- Ba2GeAs2 (P2_1/c, no. 14): PET-OMAD-S (machine-learned potential) volume 30.6 Å³/atom
- Y5Co2Cu (Fmmm, no. 69), neutral copper vacancy, vs. pure elements, 32 atoms/cell: DFT-LDA (remark: doubtful: it includes the strain energy of another functional's geometry) defect formation energy 1.33 eV